HSE06 gives the neutral point defect $\mathrm{Sr_{i}}$ in Ge1 Ni2 Sr1 (space group No. 194) (32-site supercell, all Δμ = 0 relative to the elemental phases) (remark: doubtful: it includes the strain energy of another functional's geometry) an E$_{form}$ of 3.62 eV.
WC gives the neutral point defect $\mathrm{V_{Pt}}$ in Cu1 Pt2 Zn1 (space group No. 166) (36-site supercell, all Δμ = 0 relative to the elemental phases) (remark: doubtful: it includes the strain energy of another functional's geometry) an E$_{form}$ of 2.05 eV.